Calculated properties

Boltzmann equation in the hybrid HSE06+D3 predicts that rhombohedral InC$_{3}$Te (space group R$\bar{3}$m) (temperature: 300) has a mean width of the phonons, as a share of their frequency, at 300 K by the Boltzmann equation in HSE06 of 1.00 % and a share of the lattice thermal conductivity that is tunnelling between modes at 300 K by the Boltzmann equation in HSE06 of 1.00 %.
DFT-r2SCAN gives orthorhombic LuPd$_{2}$Au$_{2}$ (space group Cmmm) a shear modulus of 52 GPa and a Young's modulus of 140 GPa.
DFT-r2SCAN gives W2IrAl2 (space group I4/mmm) a density of 13.75 g/cm³, an energy above competing phases of 195 meV/atom, a cohesive energy of 6.38 eV/atom and a states at Fermi level of 0.53 per eV per atom.
DFT-r2SCAN predicts that cubic Lu$_{3}$MgAs$_{3}$Te (space group I$\bar{4}$3m) has a density of 7.86 g/cm³, an energy above competing phases of 71 meV/atom and a cohesive energy of 4.66 eV/atom.
HSE06, on the structure from r2SCAN, of the electrons alone, at long wavelengths gives orthorhombic MnTi$_{2}$O$_{6}$ (space group Pnnm) a refractive index of 2.591 and a birefringence of 0.249.
Measurements on InN (P63mc) find a formation enthalpy of -4.8 kcal/mol, or -0.104 eV/atom (298 K). DFT-r2SCAN gives orthorhombic indium mononitride (InN) (space group Pnma) an energy of formation of 0.02 eV/atom.
Boltzmann equation in the hybrid HSE06 gives tetragonal hafnium zirconate (HfZrO$_{4}$) (space group I$\bar{4}$m2) (temperature: 300) a mean lattice thermal conductivity at 300 K by the Boltzmann equation in HSE06 of 12.39 W/(m K), a lattice thermal conductivity in its worst direction at 300 K by the Boltzmann equation in HSE06 of 5.58 W/(m K), a ratio of the best direction's lattice thermal conductivity to the worst's at 300 K by the Boltzmann equation in HSE06 of 2.83, a mean width of the phonons, as a share of their frequency, at 300 K by the Boltzmann equation in HSE06 of 1.64 % and a share of the lattice thermal conductivity that is tunnelling between modes at 300 K by the Boltzmann equation in HSE06 of 4.13 %.
Meep, on r2SCAN with the gap of HSE06 gives Ag2GaBSe4 (space group I-4) a wire-grid extinction ratio at 248 nm of 42.1 dB and a wire-grid transmittance at 248 nm of 40 %.